DFT results

| crystal | space group | case | method | calculated minimum vertical band gap [eV] |
|---|---|---|---|---|
| InAl$_{3}$As$_{3}$Sb | P3m1 | - | HSE06 | 1.069 |
| CsBi$_{2}$F$_{7}$(100) slab | Cmmm | 7.3 Å slab | PBEsol | 3.763 |
| CaAsP$_{2}$ | P$\bar{1}$ | - | HISS | 0.668 |
| KZnP(11$\bar{2}$0) slab | P$\bar{6}$m2 | 6.0 Å slab | HSE06 | 1.625 |